## pristine W(110), surface W atom (bonded to 10 W, and to N of the adsorbate; level with the adsorbate-free surface's top heavy atom) beside reacted NF3 (split into N (on W) and 3 × F (on W)), coverage 0.88 per nm²
r²SCAN on r²SCAN+rVV10 geometries results
remark: other products may be lower
Bader charge on W in the ground state: 0.46 e
Bader charge on core-ionised W, counting the hole's positive charge: -0.09 e